Computed values

Compound & Space group & Case & Theory & Remark & top zone-centre optical mode [cm^-1] \\
\hline
wurtzite MgTe & P6₃mc & (10-10) plane strained biaxially by -3% & PBE & without LO-TO splitting & 262 \\
NiSe & P42/mmc & +1.5% uniaxial strain along [001] & PET-OMat-S (machine-learned potential) & without LO-TO splitting & 299 \\